Calculated properties

Q: What does DFT-r2SCAN give for a Zn atom (bonded to 4 O; 2.61 Å from the defect) at an O vacancy (charge +2; the missing O was bonded to 1 In and 2 Zn; nearest metals Zn at 1.9 Å, Zn at 2.2 Å, Zn at 2.6 Å, In at 3.0 Å and In at 3.4 Å) in amorphous In-Ga-Zn oxide (In:Ga:Zn = 1:1:4) (remark: not checked against measurements; a learned potential made the glass; without the cell's charged background, about 0.2 eV higher per unit of positive charge; with the core hole its sign may differ)?
A: The initial-state Zn 1s binding-energy shift (relative to its element's mean in the defect-free film) is -0.21 eV and the initial-state Zn 1s binding-energy shift (relative to the same atom without the defect) is -0.24 eV.

Task: estimate the DFT-r2SCAN result for a Zn atom (bonded to 4 O; to 5 O without the defect; 3.84 Å from the defect) at an O vacancy (charge +2; the missing O was bonded to 2 In and 2 Zn; nearest metals Zn at 1.7 Å, In at 2.2 Å, In at 2.3 Å, Zn at 2.9 Å and Zn at 3.2 Å) in amorphous InZnO_x (In/Zn = 1/2) (remark: not checked against measurements; a learned potential made the glass; without the cell's charged background, about 0.2 eV higher per unit of positive charge; with the core hole its sign may differ).
Answer: initial-state Zn 1s binding-energy shift (relative to its element's mean in the defect-free film) 0.09 eV and initial-state Zn 1s binding-energy shift (relative to the same atom without the defect) 0.27 eV

Q: What does DFT-r2SCAN give for a Zn atom (bonded to 5 O; 3.83 Å from the defect) at an O vacancy (charge +2; the missing O was bonded to 1 Ga and 3 Zn; nearest metals Ga at 2.1 Å, Zn at 2.3 Å, Zn at 2.4 Å, Zn at 2.5 Å and Zn at 3.2 Å) in amorphous GaZnO_x (Ga/Zn = 1/2) (remark: not checked against measurements; a learned potential made the glass; without the cell's charged background, about 0.2 eV higher per unit of positive charge; with the core hole its sign may differ)?
A: The initial-state Zn 1s binding-energy shift (relative to its element's mean in the defect-free film) is 0.04 eV and the initial-state Zn 1s binding-energy shift (relative to the same atom without the defect) is 0.06 eV.

Q: What does DFT-r2SCAN give for a Zn atom (bonded to 3 O; 2.50 Å from the defect) at two interstitial H from a split H2 (charge 0; as one H on metal and a hydroxyl; the metals nearest to either H are Zn at 1.6 Å, Ga at 2.5 Å, Zn at 2.5 Å, Ga at 3.2 Å and In at 3.7 Å) in a-InGaZnO4 at a low density of 4.75 g/cm³ (remark: not checked against measurements; a learned potential made the glass; with the core hole its sign may differ)?
A: The initial-state Zn 1s binding-energy shift (relative to its element's mean in the defect-free film) is 0.68 eV and the initial-state Zn 1s binding-energy shift (relative to the same atom without the defect) is -0.31 eV.

Task: estimate the DFT-r2SCAN result for a Zn atom (bonded to 4 O and 1 H; to 4 O without the defect; 1.87 Å from the defect) at interstitial H (charge -1; as H on metal; nearest metals Zn at 1.6 Å, Zn at 1.9 Å, Zn at 2.1 Å, Zn at 3.0 Å and Zn at 3.1 Å) in amorphous InZnO_x (In/Zn = 1/5) (remark: not checked against measurements; a learned potential made the glass; usually not the lowest form at this charge; without the cell's charged background, about 0.2 eV higher per unit of positive charge; with the core hole its sign may differ).
Answer: initial-state Zn 1s binding-energy shift (relative to its element's mean in the defect-free film) -0.15 eV and initial-state Zn 1s binding-energy shift (relative to the same atom without the defect) -0.04 eV

Q: What does DFT-r2SCAN give for a Zn atom (bonded to 4 O; 3.55 Å from the defect) at an O vacancy holding one H (charge +1; as H on metal; the missing O was bonded to 2 In and 2 Zn; nearest metals Zn at 1.9 Å, Zn at 2.2 Å, In at 2.4 Å, In at 2.4 Å and Zn at 3.1 Å) in amorphous InZnO_x (In/Zn = 1/3) (remark: not checked against measurements; a learned potential made the glass; without the cell's charged background, about 0.2 eV higher per unit of positive charge; with the core hole its sign may differ)?
A: The initial-state Zn 1s binding-energy shift (relative to its element's mean in the defect-free film) is -0.16 eV and the initial-state Zn 1s binding-energy shift (relative to the same atom without the defect) is 0.02 eV.

Q: What does DFT-r2SCAN give for a Zn atom (with a share of the trapped electrons; neighbours O at 1.98, 2.04 and 2.09 Å; nearest metal Zn at 2.44 Å; 2.46 Å from the defect) at interstitial H (charge -1; as a hydroxyl; nearest metals Zn at 2.4 Å, Zn at 2.5 Å, Zn at 2.5 Å, Zn at 2.8 Å and Zn at 3.1 Å) in amorphous GaZnO_x (Ga/Zn = 1/5) (remark: not checked against measurements; a learned potential made the glass; it may ionize in a larger cell; metals trap two of the electrons, and in HSE06 such forms are almost never as stable as charge +1; without the cell's charged background, about 0.2 eV higher per unit of positive charge; with the core hole its sign may differ)?
A: The initial-state Zn 1s binding-energy shift (relative to its element's mean in the defect-free film) is 0.30 eV and the initial-state Zn 1s binding-energy shift (relative to the same atom without the defect) is 0.47 eV.

Q: What does DFT-r2SCAN give for a Zn atom (bonded to 4 O; 3.73 Å from the defect) at an O vacancy holding one H (charge +1; as H on metal; the missing O was bonded to 1 Ga and 3 Zn; nearest metals Zn at 1.9 Å, Zn at 1.9 Å, Ga at 2.0 Å, Zn at 2.4 Å and Zn at 3.7 Å) in amorphous Ga-Zn oxide (Ga:Zn = 1:1) (remark: not checked against measurements; a learned potential made the glass; without the cell's charged background, about 0.2 eV higher per unit of positive charge; with the core hole its sign may differ)?
A: The initial-state Zn 1s binding-energy shift (relative to its element's mean in the defect-free film) is -0.17 eV and the initial-state Zn 1s binding-energy shift (relative to the same atom without the defect) is 0.05 eV.